compound; space group; theory; result; observed
Rb2MnGeCl6; Amm2; r2SCAN+rVV10; "largest local moment 4.35 μ_B; μ_0M_s 0.00 T; energy change from FM to the most stable non-FM ordering -43.8 meV per magnetic atom"; -
Zr2ZnC; P6_3/mmc; PBEsol; "volumetric mass density 6.51 g/cc; density of states at the Fermi level 0.85 per eV per atom"; -
AlPO4; C222_1; r2SCAN+rVV10; "volumetric mass density 2.46 g/cc; signed distance to the hull of all other phases (positive above) 16 meV/atom; cohesive energy 5.99 eV/atom"; density = 2.28 g/cm³ (orthorhombic (pseudotetragonal), calculated from X-ray cell)
LaBiHI2; R-3m; r²SCAN; "volumetric mass density 5.90 g/cc; signed distance to the hull of all other phases (positive above) 17 meV/atom; cohesive energy 3.40 eV/atom"; -
K3Bi2(AsO4)3; C2/c; r²SCAN; theoretical direct gap Eg^dir 4.11 eV; -
LuZnSi; P-6m2; phonons alone in r2SCAN, at 300 K; electronic mean free path ℓ at T = 300 K calculated with r²SCAN 7.8 nm; -
NiPdZn2; Pmmm; phonons alone in r2SCAN, at 300 K; electronic mean free path ℓ at T = 300 K calculated with r²SCAN 27.1 nm; -
ReAl; P4/nmm; r²SCAN; formation enthalpy -0.36 eV/atom; -